## monoclinic In2RbCsI6 in #8
AM05 results
remark: doubtful
mean electron effective mass: 1.25 m_e

## rhombohedral Zn2HgMgS4 in #160
DFT (LDA) results
mean electron effective mass: 0.13 m_e

## trigonal ZnBa2H6 in #164
WC results
mean electron effective mass: 0.37 m_e

## Hf2ZrRu3Fe3Si3 in Imm2
r2SCAN+rVV10 results
remark: doubtful
mean electron effective mass: 0.79 m_e

## tetragonal AlGaCu2Te4 in #82
DFT (LDA) results
remark: doubtful
mean electron effective mass: 0.20 m_e

## tetragonal Al8NP7 in #115
r2SCAN+D4 results
mean electron effective mass: 0.30 m_e

## rhombohedral HfSi5C6 in #146
DFT-r2SCAN results
mean electron effective mass: 0.45 m_e

## orthorhombic ZnCaBaTe3 in #63
TM results
mean electron effective mass: 0.37 m_e

## rhombohedral ZnCdBe2Se4 in #160
DFT-r2SCAN results
mean electron effective mass: 0.18 m_e

## rhombohedral SnSrS3 in #167
PBEsol+D3 results
mean electron effective mass: 0.41 m_e

## monoclinic ThLi2GeSe4 in #10
r2SCAN+SOC results
mean electron effective mass: 0.74 m_e

## SrSnSe2 in Cm
MN15-L results
mean electron effective mass: 0.23 m_e

## ScIn3O6 in R3
HLE16 results
mean electron effective mass: 0.37 m_e

## BaPbHgO2Br2 in Cm
DFT-PBEsol results
mean electron effective mass: 0.69 m_e

## Mg3Nb2O8 in R-3m
r2SCAN+rVV10 results
remark: doubtful
mean electron effective mass: 2.30 m_e

## rhombohedral PtRbCsH2 in #160
r2SCAN+rVV10 results
mean electron effective mass: 0.69 m_e

## orthorhombic Al3GaP3Sb in #38
HISS results
mean electron effective mass: 0.20 m_e

## trigonal Mg3HgSe3Te in #156
DFT-HSE06 results
mean electron effective mass: 0.15 m_e

## trigonal AgKSiF6 in #149
DFT-PBEsol results
mean electron effective mass: 0.68 m_e

## RbAg3Te2 in P-3m1
DFT-PBEsol results
mean electron effective mass: 0.59 m_e

## tetragonal TaHfAlO6 in #102
DFT-PBEsol results
mean electron effective mass: 0.98 m_e

## ThOHF in R-3m
r2SCAN+D4 results
mean electron effective mass: 6.12 m_e

## LiRuF6 in P312
r2SCAN-L results
mean electron effective mass: 5.58 m_e

## In4C2SSe in I-4
DFT-PBEsol results
mean electron effective mass: 0.05 m_e